SiCl2I2_ads → SiCl2I_ads + I_ads on silicon-terminated Mo3Si(110) / r²SCAN+rVV10//rev-vdW-DF2 (remark: the same calculation in rev-vdW-DF2 missed its lab check; the barrier may be too low, as DFT didn't follow the whole path; the saddle is mainly another motion than the bond's breaking) / activation barrier relative to the adsorbed reactant: 0.23 eV / transition-state energy relative to the gas-phase reactant: -1.82 eV
CH2CN(CH2)CH2* dissociation to CH2CNCH2* + CH2* on NiSi2(111)-Si / r²SCAN+rVV10//rev-vdW-DF2 (remark: the same calculation in rev-vdW-DF2 missed its lab check) / activation barrier relative to the adsorbed reactant: 1.63 eV
CH3C(CH)CH2* dissociation to CH2C(CH)CH2* + H* on the IrAl(110) surface exposing both Al and Ir / RPBE//rev-vdW-DF2 / activation barrier relative to the adsorbed reactant: 1.07 eV
reaction Mo(CH3NCH2)(N(CH3)2)* → Mo(N(CH3)2)* + CH3NCH2* on Si-terminated hexagonal MoSi2(10-11) / optB88-vdW//rev-vdW-DF2 (remark: the same calculation in rev-vdW-DF2 missed its lab check; only an estimate, as no saddle converged) / activation barrier relative to the adsorbed reactant: 0.14 eV
PH2_ads → PH_ads + H_ads on silicon-terminated CoSi2(111) / rev-vdW-DF2 (remark: this method missed its lab check; the barrier may be too low, as DFT didn't follow the whole path) / activation barrier relative to the adsorbed reactant: 0.49 eV
Al(CH3)3F_ads → Al(CH3)3_ads + F_ads on aluminum-terminated RuAl(100) / rev-vdW-DF2 (remark: this method missed its lab check) / activation barrier relative to the adsorbed reactant: 0.44 eV
scission of surface-bound CH3OH into surface-bound CH3 and OH on Rh(111) / optB88-vdW//rev-vdW-DF2 (remark: the same calculation in rev-vdW-DF2 missed its lab check) / activation barrier relative to the adsorbed reactant: 1.83 eV / transition-state energy relative to the gas-phase reactant: 1.13 eV
reaction Mo(CH2CHCH2)Cp(CO)2* → Mo(CH2CHCH)Cp(CO)2* + H* on Mo(110) precovered with 1.1 (Cp) per nm², in-plane cell area 1.75 nm² / r²SCAN+rVV10//rev-vdW-DF2 (remark: the same calculation in rev-vdW-DF2 missed its lab check on clean surfaces' barriers; it may split as it lands) / activation barrier relative to the adsorbed reactant: 0.61 eV
elementary step CH3C(CH)CHC(CH3)CH2O* + * → CH3C(C)CHC(CH3)CH2O* + H* on Ru(0001) / RPBE//rev-vdW-DF2 / activation barrier relative to the adsorbed reactant: 0.22 eV
reaction Al(CH3CH(CH2)CH3)(acac)* → Al(CH3CH(CH2)CH3)* + acac* on Al-terminated θ-CuAl2(001), acac: acetylacetonate / optB88-vdW//rev-vdW-DF2 (remark: the same calculation in rev-vdW-DF2 missed its lab check; DFT didn't follow the whole path) / activation barrier relative to the adsorbed reactant: 0.93 eV
the reaction CH2CCH* → CH2C* + CH* on Co(0001) / RPBE//rev-vdW-DF2 / activation barrier relative to the adsorbed reactant: 1.09 eV
CpAl(N(CH3)2)(ads) → Al(N(CH3)2)(ads) + Cp(ads) on the Al/Co-terminated (110) surface of CoAl / RPBE//rev-vdW-DF2 / activation barrier relative to the adsorbed reactant: 0.28 eV
surface reaction Al(CH3CH(CH2)CH3)I(ads) → AlI(ads) + CH3CH(CH2)CH3(ads) on aluminum-terminated Al3Ti(110) / optB88-vdW//rev-vdW-DF2 (remark: the same calculation in rev-vdW-DF2 missed its lab check) / activation barrier relative to the adsorbed reactant: 0.49 eV
splitting of surface-bound SiIOCH(CH2N(CH3)2)(CH3) into surface-bound SiOCH(CH2N(CH3)2)(CH3) and one iodine adatom on the NiSi(111) face terminated by both nickel and silicon / RPBE//rev-vdW-DF2 / activation barrier relative to the adsorbed reactant: 0.05 eV
the reaction CH3CHCH* → CH3CCH* + H* on Sc/Si-terminated ScSi(010) (axes c < a < b) / rev-vdW-DF2 (remark: this method missed its lab check; the program warned about an electronic state) / activation barrier relative to the adsorbed reactant: 1.19 eV
MoO(NH3)Cl* decomposition to MoO(NH2)Cl* + H* over Mo/N-terminated β-Mo2N(001) / rev-vdW-DF2 (remark: this method missed its lab check) / activation barrier relative to the adsorbed reactant: 1.12 eV
elementary step SiCl2CH3* + * → SiClCH3* + Cl* on W(110) / rev-vdW-DF2 (remark: this method missed its lab check; further bonds break past the saddle) / activation barrier relative to the adsorbed reactant: 0.05 eV
the reaction SiHF3* → SiHF2* + F* on Si-terminated TaSi2(10-12) / RPBE//rev-vdW-DF2 (remark: a lower path, on which other bonds change too, may exist) / activation barrier relative to the adsorbed reactant: 1.06 eV / transition-state energy relative to the gas-phase reactant: 1.13 eV
reaction cyclo[CH2CH2CH2CHCH]* → cyclo[CH2CH2CHCHCH]* + H* on Al-terminated γ-TiAl(110) / r²SCAN+rVV10//rev-vdW-DF2 (remark: the same calculation in rev-vdW-DF2 missed its lab check; the slab's lower magnetic state isn't used) / activation barrier relative to the adsorbed reactant: 1.25 eV / transition-state energy relative to the gas-phase reactant: 0.67 eV
the reaction CCF* → CF* + C* on Ir(111) / RPBE//rev-vdW-DF2 (remark: the saddle has no imaginary mode on a rigid slab; DFT didn't follow the whole path) / activation barrier relative to the adsorbed reactant: 0.60 eV
PtO* → Pt* + O* on Pt(111) / r²SCAN+rVV10//rev-vdW-DF2 (remark: the same calculation in rev-vdW-DF2 missed its lab check; the barrier may be far too high, as the path may not begin at the reactant's lowest pose) / activation barrier relative to the adsorbed reactant: 0.64 eV
reaction cyclo[CCCCHCHCH]* → CCHCHCHCC* on Si-terminated tetragonal WSi2(112) / r²SCAN+rVV10//rev-vdW-DF2 (remark: the same calculation in rev-vdW-DF2 missed its lab check; the barrier may be too low, as DFT didn't follow the whole path) / activation barrier relative to the adsorbed reactant: 3.08 eV
the reaction C2H2* → 2 CH* on Al/Sc-terminated Al3Sc(111) / RPBE//rev-vdW-DF2 / activation barrier relative to the adsorbed reactant: 1.18 eV / transition-state energy relative to the gas-phase reactant: -0.53 eV
reaction Ti(CH3CH(CH3)O)2(NH2)* → Ti(CH3CH(CH3)O)2(NH)* + H* on N/Ti-terminated TiN(100) / optB88-vdW//rev-vdW-DF2 (remark: the same calculation in rev-vdW-DF2 missed its lab check) / activation barrier relative to the adsorbed reactant: 0.96 eV
elementary step CH3CHCHC* + * → CH2CHCHC* + H* on Ni(111) / r²SCAN+rVV10//rev-vdW-DF2 (remark: the same calculation in rev-vdW-DF2 missed its lab check) / activation barrier relative to the adsorbed reactant: 0.35 eV
splitting of surface-bound AlH2(acac) into AlH2* and acac* at Cu(111), acac: acetylacetonate / RPBE//rev-vdW-DF2 (remark: only an estimate, as no saddle converged; further bonds break past the saddle) / activation barrier relative to the adsorbed reactant: 2.50 eV / transition-state energy relative to the gas-phase reactant: 2.24 eV
dissociation of adsorbed PO into adsorbed O and P on Al/Ni-terminated NiAl(110) / optB88-vdW//rev-vdW-DF2 (remark: the same calculation in rev-vdW-DF2 missed its lab check) / activation barrier relative to the adsorbed reactant: 0.19 eV
CCCC(a) → CCC(a) + C(a), RhAl(110), Al/Rh termination / r²SCAN+rVV10//rev-vdW-DF2 (remark: the same calculation in rev-vdW-DF2 missed its lab check) / activation barrier relative to the adsorbed reactant: 2.51 eV
reaction cyclo[CH2CHCHCHCHCH]* → C6H6* + H* on Ru/Si-terminated CsCl-type RuSi(110) / rev-vdW-DF2 (remark: this method missed its lab check) / activation barrier relative to the adsorbed reactant: 0.78 eV
surface reaction CH3N(ads) → CH2N(ads) + H(ads) on C49-TiSi2(021) with Si termination (lattice parameters a < c < b) / RPBE//rev-vdW-DF2 / activation barrier relative to the adsorbed reactant: 1.07 eV
CoSi(100), Co/Si-terminated: cyclo[CH(SiCl)CHCHCHCH]* → cyclo[CH(Si)CHCHCHCH]* + Cl* / optB88-vdW//rev-vdW-DF2 (remark: the same calculation in rev-vdW-DF2 missed its lab check; the saddle has no imaginary mode on a rigid slab; the saddle is mainly another motion than the bond's breaking) / activation barrier relative to the adsorbed reactant: 0.47 eV